Computed values

crystal	space group	theory	enthalpy of formation [eV/atom]
Sr2HfTiO6	I4/m	PBEsol	-3.37
cubic Hg4 Se3 Te1	P-43m	LDA	-0.19
orthorhombic Al5 Co1 Pt3 Ru1	Amm2	PET-OMat-S (machine-learned potential)	-0.85
CuPt-ordered GaAlAs<sub>2</sub>	-	LDA	-0.39